Calculated properties

rev-vdW-DF2 predicts that the reaction N2H4* → NH2NH* + H* on Mo(321) precovered with 3.6 N(CH3)2 per nm² (1.11 nm² cell) (remark: not checked against measurements) has a reaction energy for separately adsorbed reactants and products of -1.43 eV.
harmonic transition-state theory on optB88-vdW//rev-vdW-DF2 predicts that the reaction Ni(CH2CHCH2)(Cp)* → Ni(cyclo[CCHCHCHCH])(CH2CHCH2)* + H* on Al/Ni-terminated NiAl(110) (remark: the same calculation in rev-vdW-DF2 missed its lab check on barriers; an adsorbate's ring lies on the surface, and has nearly left its metal) has a log10 of the reverse rate constant in s⁻¹ at 300 °C, per site at unit coverages of -0.5.
RPBE gives Hf solute at the (10-12)[1-210] symmetrical tilt grain boundary in hcp Ru (one solute atom per 0.69 nm²) (remark: the same calculation in r2SCAN missed its lab check) a segregation energy at the most stable site, relative to a substitutional site in bulk Ru (negative = favorable segregation) of -0.84 eV.
B3LYP-D4/C-PCM with no outer waters gives aqueous-phase [Sn(CH2N5)(OH)(H2O)2] (distorted seesaw, singlet, ligand bound by 1 ring N; ligand, in any protonation state: 5-aminotetrazolate) a highest normal-mode frequency (harmonic) of 3803 cm^-1.
LDA predicts that polar orthorhombic HfO2 (space group 29) with cation-site In at 6.25% and compensating O vacancies on 1.56% of the O sublattice (clamped to the polar phase's (001) plane at -2% biaxial strain, in its own lowest orientation, one quasi-random Hf30In2O63 cell) (remark: not checked against measurements) has an energy relative to the polar orthorhombic Pca2_1 film of -25.8 meV per formula unit.
HISS predicts that the oxygen vacancy (V_O) close to the interface of ZnO(11-20) with amorphous Al2O3 (0.6 Å into the ZnO from interface 2, at a site bonded to 1 Al + 3 Zn) (remark: one site in one model; the same calculation in HSE06 missed its lab check) has an effective correlation energy U_eff at charge state +1 of -0.39 eV.
ωB97M-V//ωB97X-D3(BJ) predicts that the gas-phase dissociation PdF(hfac)⁻ → Pd(hfac)⁻ + F (hfac: hexafluoroacetylacetonato) (remark: not checked against measurements) has an energy change on dissociation at 0 K of 4.63 eV.
RPBE on r2SCAN geometries gives In on Ti's site in TiC (Fm-3m) (remark: not checked against measurements) a dissolution energy of In with elemental bulk In and Ti as reference states of 6.88 eV.
ωB97M-V//ωB97X-D3(BJ) gives the reactant complex of the gas-phase reaction MoCp2 + SiF(OH)(OSiH3)2 → MoH(OSiF(OSiH3)2)Cp2 (triplet; second reactant: a molecular model of a silanol beside a fluoride; surface modeled: silica) (remark: not checked against measurements) an enthalpy relative to the separated reactants at 298 K of -38.7 kJ/mol.
RPBE predicts that Cu diffusion along the Rh(111)/Ti-terminated TiN(111) coincidence interface (matched at 16:13 surface cells, rotated by 13.9°, TiN strained by -0.4% and -0.4%) (remark: the same calculation in r2SCAN missed its lab check; an idealized interface; metastable, as the host can rebuild around the defect) has a segregation energy from the Rh lattice interior, most stable bulk site as reference (negative = stable segregation) of -0.18 eV.
DD-r2SCAN gives a defect pair of Sc substituting for Si and vanadium substituting for Si in 4H-carborundum (on the quasi-cubic site of Si and the quasi-cubic site of Si, net spin 1 μB at charge -1 and 2 μB at charge -2) (remark: the pair isn't bound at some charges) an E(-1/-2) - E_VBM of 2.78 eV and an E_CBM - E(-1/-2) of 0.72 eV.
rev-vdW-DF2 gives the band of the antisymmetric C-H stretch of CH3 bonded to C (the higher in wavenumber of 2 such; one mode per cell) at the reacting site after the step EtSH → SEt* + H* (EtSH dissociates at a bond to H) on clean Cu(111) surface (0.9 nm² cell) (remark: not checked against measurements; the product may have lower forms) a surface-normal component of the infrared intensity per cell of 1.5 km/mol.
ωB97M-V with measured sublimation enthalpies and rev-vdW-DF2's formation energy of the solid predicts that the reaction Ta(N(CH3)2)5(g) + 2 SiH3N(CH3)2(g) → TaSi2(s) + 7 CH3NCH2(g) + 13/2 H2(g) (remark: this method missed its lab check) has an enthalpy of reaction at 298 K of 7.23 eV.
HSE06 on r2SCAN geometries predicts that interstitial Ru in amorphous Ge2As3Se5 (charge +4, Fermi level at mid-gap, mean over cells' lowest sites) (remark: not checked against measurements; a learned potential made the glass; charge or spin leaves the guest in some cells; the guest binds to a flaw of the glass in some cells) has a solution energy with a gas-phase Ru atom as reference of -2.30 eV.
PW6B95-D3(BJ)//ωB97X-D3(BJ) predicts that the product complex of the gas-phase silylation Ni(EtCp)2 + SiH4 → Ni(EtCp)(SiH3) + EtCpH (triplet; EtCpH: 1-ethylcyclopentadiene) (remark: not checked against measurements) has an enthalpy relative to the separated reactants at 298 K of 97.5 kJ/mol.
r2SCAN ΔSCF on r2SCAN+rVV10 geometries gives a C atom (in C6H18HfN3; bonded to 3 H and N; one of 6 alike) of the adsorbed product of the step Hf(NMe2)4 → Hf(NMe2)3* + NMe2* on clean anatase TiO2(101) surface (coverage 0.86 per nm²) (remark: not checked against measurements; the product may have lower forms) a core-level C 1s binding-energy shift relative to C bonded to 3 H and N in gaseous Hf(NMe2)4, a mean over 8 such atoms of -0.20 eV, an initial-state effect on the C 1s CLBE shift, referenced to C bonded to 3 H and N in Hf(NMe2)4 vapor, mean over 8 such atoms of 1.11 eV and a final-state (screening) contribution to the C 1s core-level shift relative to C bonded to 3 H and N in gaseous Hf(NMe2)4, a mean over 8 such atoms of -1.31 eV.
RPBE//r2SCAN+rVV10 predicts that the ligand transfer F* + Al(C2H5)3 → C2H5* + AlF(C2H5)2, which hands C2H5 to a top Sc atom (originally bonded to 5 F) on ScF3(100) at its fivefold site (1.62 nm² cell) (remark: r2SCAN+rVV10 missed its lab check on barriers; no saddle was found; the product has a lower form) has an activation energy E_a, referenced to the adsorbed state of 1.78 eV.
r²SCAN predicts that an O atom (bonded to 2 Ga and 1 Zn at 1.82 to 1.96 Å) in amorphous oxide of Ga and Zn in the atomic ratio 2:1 (defect-free, quenched sample 3) (remark: such values missed their lab check; a learned potential made the glass) has a ¹⁷O quadrupolar coupling constant C_Q of 5.89 MHz and an EFG asymmetry parameter η of 0.45.
HSE06 on r2SCAN geometries gives an In atom (bonded to 7 O; 3.17 Å from the defect) at interstitial H (charge -1; as H on metal; nearest metals In at 1.9 Å, In at 2.0 Å, Ga at 2.7 Å, In at 3.2 Å and In at 3.2 Å) in amorphous oxide of In and Ga in the atomic ratio 3:1 (remark: such values missed their lab check, which had only other elements; a learned potential made the glass; usually not the lowest form at this charge; includes a lasting rearrangement of the glass) a ¹¹⁵In C_Q of 167 MHz.
PBEsol on HSE06 geometries predicts that the (Mg_Ga–P_N) defect complex in wurtzite gallium mononitride (charge 0, spin 1/2, about C3v symmetry, nucleus: N with 3 Ga at 1.91 to 1.93 Å and 1 Mg at 1.99 Å, 3.28 Å from the atom with the most spin, mean of 3 alike) has a ¹⁴N isotropic hyperfine coupling constant of 4.15 MHz, a ¹⁴N anisotropic hyperfine constant b (A∥ = a + 2b) of 3.49 MHz, a ¹⁴N nuclear quadrupole coupling constant of -1.82 MHz and a spin density integrated over the atom's Voronoi cell of 0.069 electrons.
HSE06-D3(BJ) on r2SCAN+rVV10 geometries gives a SnS2-supported HfSSe layer (Se-Hf-S bottom to top) under the AbC AbC → AbC BcA sliding transition (sites lettered from the bottom, anions in capitals, strained to a common lattice) (remark: not checked against measurements) a change in the vacuum-to-vacuum electric potential difference, top minus bottom of 36.9 mV and a switchable 2D polarisation (half the magnitude of the change in vertical dipole per unit area) of 0.163 pC/m.
DD-PBE0 on HSE06 geometries gives the (Y_Zr–V_O) defect complex in zircon (ZrSiO4) (charge 0, spin 1/2, about Cs symmetry, nucleus: O with 1 Si at 1.63 Å and 2 Zr at 2.13 to 2.32 Å, 3.31 Å from the atom with the most spin, mean of 2 alike) (remark: this charge is never the stable one; the sign means little, as η is near 1) an e²qQ/h for ¹⁷O of -2.94 MHz.
rev-vdW-DF2 predicts that a single H atom bound to the Al/Rh-terminated RhAl(110) slab already bearing 9.9 F adatoms per nm² (1.01 nm² cell) (remark: the surface itself rearranges; the layer has a lower arrangement that the search missed; the search may have missed a lower arrangement of the layer; may include a further rebuilding of the surface) has a Bader charge on the adsorbate (net) of -0.22 e and a largest harmonic frequency of the adsorbed species of 1877 cm^-1.
ωB97X-D3(BJ) predicts that the gas-phase ligand exchange Al(C2H5)(CH3)Cl + Zn(C2H5)2 → Al(C2H5)2Cl + Zn(C2H5)(CH3) has a ΔS‡ (298 K, 1 bar, singlet path, vs. separated reactants) of -199.3 J/(mol K) and a ZPE contribution to ΔH‡ relative to the separated reactants on the singlet surface of 3.6 kJ/mol.
r²SCAN gives cobalt disilicide (Fm-3m) (fluorite-type structure, under a constant hydrostatic tension of 2 GPa, in shear on (001) along [110], other stresses relaxed, stress and strain counted from the hydrostatic state) (remark: the structure may change to another form before the highest stress; past the first instability in r2SCAN) a minimum phonon frequency over q-points commensurate with a small supercell at a shear strain of 14.9% (excluding acoustic modes at Γ, imaginary given as negative) of -1.47 THz, a minimum phonon frequency over q-points commensurate with a small supercell at a shear strain of 21% (excluding acoustic modes at Γ, imaginary given as negative) of -2.55 THz and a minimum phonon frequency over q-points commensurate with a small supercell at a shear strain of 35% (excluding acoustic modes at Γ, imaginary given as negative) of -4.43 THz.
rev-vdW-DF2//r2SCAN+rVV10 predicts that the reaction OH* + EtOH → OEt* + H2O (surface group's replacement) on hydroxylated β-Ga2O3(010) surface (5.8 terminal OH nm⁻², 5.8 bridging OH nm⁻²) (1.37 nm² cell) (remark: not checked against measurements; the barrier may be largely the molecule's release from another site) has an E_a (relative to the adsorbed state) of 0.65 eV, a TS energy vs. separated reactants of -0.23 eV, a reverse barrier from the adsorbed products of 0.39 eV and an effective energy barrier including the desorption step (largest climb from any state to any later state) of 0.81 eV.
r2SCAN+rVV10 predicts that a parallel bilayer of GaSe with its upper layer shifted 1/6 of the cell's long diagonal from AbbA AbbA stacking (under a vertical pressure of 1 GPa, sites lettered from the bottom, anions in capitals, AbbA BccB is at 1/3) (remark: not checked against measurements) has a relative enthalpy (energy) w.r.t. the AbbA BccB stacking configuration of 69.02 meV per unit cell, an interlayer spacing d (between the facing atomic planes) of 3.476 Å and a potential step (top vacuum minus bottom vacuum) of -4.6 mV.
RPBE//rev-vdW-DF2 gives the reaction SiHCl3* → SiHCl2* + Cl* on Ni-terminated δ-Ni2Si(100) (axes b < a < c) precovered with 5.7 Cl per nm² (1.05 nm² cell) (remark: the barrier may be too high, as the path starts above the reactants' lowest state; the reactant is unbound in this method, so this means little) an E_TS − E_IS, with the adsorbed reactant as initial state of 0.96 eV.
HISS gives a single O vacancy in the near-interface region of an amorphous Al2O3/(-201)-oriented β-Ga2O3 structure (3.3 Å into the β-Ga2O3 from interface 1) (remark: one site in one model; the same calculation in HSE06 missed its lab check) a (+2/0) trap energy level above the β-Ga2O3 valence band (E_T − E_V) of 3.76 eV.
r2SCAN on PBEsol geometries gives amorphous solid Cr3Si (melt-quenched, begun with parallel moments) (remark: from only one cell; this functional tends to overestimate metals' moments; a learned potential made the glass) a N(E_F) of 0.75 states/(eV atom) and an energy above the Pm-3n crystal of 0.355 eV/atom.
r2SCAN+rVV10 predicts that EtOH on the clean GaSb(110) surface (coverage 0.63 per nm², intact) has a Bader charge on the adsorbate (net, positive for electron loss) of 0.00 e and an E_vac(after adsorption) − E_vac(before adsorption) of -0.49 eV.
r2SCAN with a full core hole predicts that an O atom (neighbours In at 2.07 Å (which has 6 O), In at 2.07 Å (5 O), In at 2.11 Å (6 O)) in amorphous oxide of In and Zn in the atomic ratio 5:1 (defect-free, quenched sample 1, 1 eV broadening, energy scale calibrated to ZnO's measured peak) (remark: not checked against measurements; a learned potential made the glass) has an absolute height of the 1st of 3 peaks in the oxygen K-edge absorption spectrum of 1.14 Mb, a maximum cross-section σ_max of O K-edge absorption peak 2 of 3 of 0.66 Mb and an O K-edge XAS peak height (absolute cross section, 3rd of 3 peaks) of 0.51 Mb.